Relaxed structures from a DFT study of the reaction SiH2Cl2* → SiH2Cl* + Cl* on Si-terminated TaSi2(10-12) precovered with 3.9 N(CH3)2 per nm²

They can include metastable forms and reference structures, such as a clean host or a free molecule. Learned potentials proposed many of the starting structures, and made any amorphous part.

A slab (C12H36N6Si60Ta27), relaxed in rev-vdW-DF2 with the first 45 atoms held:
141
Lattice="14.3049 0 0 -4.6427 10.6756 0 0 0 25" pbc="T T F"
Si 10.787 1.638 6
Si 6.519 2.264 6.038
Si -0.298 5.197 6
Si 9.74 5.822 6.038
Si 2.923 8.755 6
Si -1.344 9.381 6.038
Si 13.721 0.529 6.488
Si 2.636 4.087 6.488
Si 5.857 7.646 6.488
Ta 8.317 0.564 6.88
Si 4.068 1.101 6.86
Ta 11.538 4.123 6.88
Si 7.289 4.66 6.86
Ta 0.454 7.681 6.88
Si 10.509 8.218 6.86
Ta 0.257 3.004 7.31
Ta 3.478 6.563 7.31
Ta 6.698 10.121 7.31
Ta 1.67 0.107 7.74
Ta 4.891 3.665 7.74
Ta 8.112 7.224 7.74
Si 9.069 3.049 7.759
Si -2.015 6.607 7.759
Si 1.205 10.166 7.759
Si 12.182 1.921 8.132
Si 1.098 5.48 8.132
Si 4.319 9.038 8.132
Si 6.761 2.045 8.581
Si 2.493 2.671 8.62
Si 9.981 5.604 8.581
Si 5.714 6.229 8.62
Si -1.103 9.162 8.581
Si 8.935 9.788 8.62
Si 9.695 0.936 9.069
Si -1.389 4.494 9.069
Si 1.831 8.053 9.069
Si 0.042 1.508 9.442
Si 3.263 5.067 9.442
Si 6.483 8.625 9.442
Ta 4.291 0.971 9.461
Ta 7.512 4.53 9.461
Ta 10.733 8.088 9.461
Ta 10.536 3.411 9.891
Ta -0.548 6.97 9.891
Ta 2.672 10.528 9.891
Ta 11.944 0.519 10.293
Si 5.05 3.464 10.304
Ta 0.854 4.081 10.283
Si 8.282 7.028 10.323
Ta 4.086 7.66 10.345
Si -2.82 10.581 10.315
Si 8.198 2.301 10.702
Si 11.41 5.883 10.698
Si 0.314 9.413 10.71
Si 12.765 3.091 11.195
Si 1.725 6.674 11.218
Si 4.914 10.223 11.154
Si 2.692 2.499 11.263
Si 5.913 6.057 11.262
Si 9.149 9.613 11.322
Si 5.721 1.407 11.627
Si 8.948 4.923 11.604
Si -2.145 8.476 11.749
Ta 0.292 1.429 12.005
Ta 3.528 5.002 12.048
Ta 6.77 8.56 11.967
Si 2.458 9.089 12.136
Si 10.354 1.945 12.229
Si -0.679 5.478 12.23
Ta 3.388 0.272 12.308
Ta 6.601 3.818 12.314
Ta 9.801 7.347 12.37
Ta 11.143 4.474 12.837
Si 12.187 0.302 12.898
Ta 7.911 0.945 12.899
Si 1.107 3.793 12.881
Ta 0.121 8.03 12.952
Si 4.26 2.64 13.175
Si 7.398 6.258 13.286
Si 4.789 7.029 13.323
Si -3.605 9.858 13.345
Si 4.659 9.396 13.404
Si -2.217 6.836 13.626
Si 8.792 3.392 13.743
Si 0.969 10.471 13.678
Si 12.723 2.59 13.825
Si 1.636 6.02 13.822
N 6.117 6.608 14.765
N 8.36 1.954 14.923
H 5.392 4.644 15.044
H 6.87 8.589 14.987
N 0.747 9.167 14.983
H 2.235 1.047 15.098
H 10.351 1.298 15.102
H 2.803 8.652 15.095
N -3.622 9.988 15.097
H 6.385 2.647 15.264
H 3.192 4.059 15.282
H -1.275 9.625 15.333
H 13.04 0.19 15.53
N 1.667 5.496 15.508
H 9.822 8.103 15.46
N 12.665 2.258 15.56
C 5.763 5.483 15.646
C 6.535 7.748 15.61
C 9.448 1.375 15.716
C 1.544 0.508 15.763
C 7.227 2.221 15.824
C 1.958 8.857 15.762
H 12.264 4.292 15.943
C -0.366 9.43 15.908
C 2.425 4.365 16.007
H -0.071 6.594 15.956
C 10.247 8.951 16.018
H 9.168 0.364 16.065
H 0.754 1.216 16.053
C 12.693 0.968 16.223
H 1.765 3.493 16.193
H 6.649 5.153 16.214
H 5.694 8.079 16.245
H 6.888 1.275 16.281
H 4.974 5.797 16.35
H 7.373 7.436 16.256
C 0.609 5.872 16.429
H 1.797 7.982 16.403
H 2.223 9.716 16.409
C 12.311 3.33 16.477
H 11.692 0.68 16.598
H 9.657 2.009 16.598
H 7.529 2.917 16.632
H -3.209 8.569 16.619
H -0.541 8.552 16.552
H -0.14 10.3 16.557
H 2.099 0.221 16.674
H 0.018 4.985 16.715
H 9.483 9.326 16.724
H 11.326 3.157 16.949
H 2.926 4.616 16.962
H 13.364 0.987 17.102
H -1.249 3.406 17.293
H 1.013 6.308 17.365
